Compound & Symmetry & Theory & Remark & B/G ratio & Longitudinal speed of sound [km/s] & Speed of sound (transverse waves) [km/s] & Average sound velocity [km/s] & Debye temperature [K] & Amorphous limit of the lattice thermal conductivity [W/(m K)] \\
\hline
SrZnGe & P63/mmc & DFT-r2SCAN & metallic, and in good metals electrons carry most of the heat & 1.25 & 4.57 & 2.84 & 3.13 & 321 & 0.68 \\